DFT results

[PBEsol] NbMo2ReS8, 2D sheet, +1% biaxial strain in its plane: E_vac − E_CBM = 4.57 eV
[MS2] WSSe, sheet (remark: doubtful): E_vac − E_CBM = 3.38 eV
[SCAN] Sb2S3, 2D sheet, +0.5% biaxial strain in its plane: E_vac − E_CBM = 5.19 eV
[r²SCAN+rVV10] SnSSe, 2D sheet (remark: doubtful): E_vac − E_CBM = 5.34 eV
[HSE06] Sb2SeTe2, sheet, +2.4% biaxial strain in its plane: E_vac − E_CBM = 4.74 eV
[PBE] ZrSSe, 2D sheet: E_vac − E_CBM = 5.11 eV
[LDA] LiCuBr2, 2D sheet: E_vac − E_CBM = 3.20 eV
[PBE] VReS4, 2D sheet, +1.5% uniaxial strain along a shortest lattice vector: E_vac − E_CBM = 4.60 eV